Calculated properties

At the optB88-vdW level, Ti2NbZrGe2 (I4mm) (remark: doubtful: it includes the strain energy of another functional's geometry) shows an energy of mixing from NbTiGe and ZrTiGe in the I4/mmm structure of -6.657 meV/atom.